Simulation summary

TiWCP in R3m, (11-20) surface, 9.4 Å film; PBEsol; mean nearest-neighbour (NN) spacing: 2.168 Å; height difference between the highest and lowest nuclei in the film: 8.435 Å; minimum interatomic distance: 2.010 Å
rock salt hafnium(III) nitride (001) surface in No. 225, 11.2 Å film; r2SCAN; mean nearest-neighbour (NN) spacing: 2.212 Å; height difference between the highest and lowest nuclei in the film: 9.176 Å; minimum interatomic distance: 2.147 Å
O3-NaRhO2 (11-20) surface, 7.8 Å film; PBEsol; mean nearest-neighbour (NN) spacing: 2.089 Å; height difference between the highest and lowest nuclei in the film: 6.531 Å; minimum interatomic distance: 1.968 Å
MoCrAl in I4mm, (110) surface, 10.8 Å film; PBEsol (remark: doubtful); mean nearest-neighbour (NN) spacing: 2.470 Å; height difference between the highest and lowest nuclei in the film: 9.007 Å; minimum interatomic distance: 2.365 Å